Simulation summary

Cs2As2P (Fmmm, orthorhombic) by PET-OMat-S (machine-learned potential) → θD from elastic constants 132.0 K
Sr4Cu2Al3 (C2/m) by r²SCAN → θD from elastic constants 238.1 K
Ba3Cu2O5 (Immm, orthorhombic) by GGA-PBEsol → θD from elastic constants 355.2 K
CsUO3Br (P2_1/m, monoclinic) by GGA-PBEsol → θD from elastic constants 176.8 K
Zr2IrPtSi2 (Pmn2_1, orthorhombic) by GGA-PBEsol → θD from elastic constants 430.3 K
SrCuP (P-6m2, hexagonal) by GGA-PBEsol → θD from elastic constants 379.0 K
NaLi3H4Se4 (P2, monoclinic) by PET-OMAD-S (machine-learned potential) → θD from elastic constants 165.2 K
YIr3AlB (P63/mmc) by r²SCAN → θD from elastic constants 377.1 K
LaLu3O6 (Cm, monoclinic) by r²SCAN → θD from elastic constants 341.4 K
InAl3P2As2 (Cm) by GGA-PBEsol → θD from elastic constants 378.2 K
BaMgGe (Pnma, orthorhombic) by PET-OMAD-S (machine-learned potential) → θD from elastic constants 252.2 K
Ru5Ni3 (C2/m) by MACE-MPA-0 (machine-learned potential) → θD from elastic constants 478.7 K
Cs3InBr4 (I4/mmm, tetragonal) by GGA-PBEsol → θD from elastic constants 113.6 K
MgCuAgZn6 (Cm, monoclinic) by PET-OMat-S (machine-learned potential) → θD from elastic constants 202.6 K
PbSnTeS (Pmmm, orthorhombic) by SevenNet-0 (machine-learned potential) → θD from elastic constants 165.7 K
In3Ga2As4Sb (Cm, monoclinic) by PET-OMat-S (machine-learned potential) → θD from elastic constants 248.7 K
MgTa2O6 (C2/m) by GGA-PBEsol → θD from elastic constants 370.1 K
V5Al (Cmmm) by HSE → θD from elastic constants 494.5 K
W2CoNi2Si4 (Imm2, orthorhombic) by r²SCAN → θD from elastic constants 414.1 K
In2GaP2Sb (Cm, monoclinic) by GGA-PBEsol → θD from elastic constants 275.8 K
NiPtSi2 (Pmn2_1, orthorhombic) by HSE → θD from elastic constants 409.3 K
Ag2CuAl2 (Imm2, orthorhombic) by GGA-PBEsol → θD from elastic constants 296.0 K
Cu3Ag3Sn2Sb2 (Pm, monoclinic) by r²SCAN → θD from elastic constants 185.7 K
CdSiSbAs (I2_12_12_1, orthorhombic) by GGA-PBEsol → θD from elastic constants 250.8 K
Ba2Cu2BiS5 (C2/m, monoclinic) by GGA-PBEsol → θD from elastic constants 254.1 K
Cr3OsS4 (P-1, triclinic) by MACE-MPA-0 (machine-learned potential) → θD from elastic constants 361.0 K
Cu2SiSeTe2 (Cmc2_1, orthorhombic) by GGA-PBEsol → θD from elastic constants 251.4 K
Na2LaSbTe4 (P2/m, monoclinic) by GGA-PBEsol → θD from elastic constants 182.2 K
Y2IrNi (P2_1/m, monoclinic) by GGA-PBEsol → θD from elastic constants 246.8 K
WCr5 (P-1, triclinic) by GGA-PBEsol → θD from elastic constants 511.6 K
TiNb2Mo3 (Amm2, orthorhombic) by GGA-PBEsol → θD from elastic constants 360.2 K
IrSbP (P21/c) by GGA-PBEsol → θD from elastic constants 395.9 K